Computed values

| compound | space group | method | distance to the next valence band [eV] |
|---|---|---|---|
| C$_{13}$H$_{17}$N$_{3}$O$_{4}$ | P$\bar{1}$ | r2SCAN+rVV10 | 0.00 |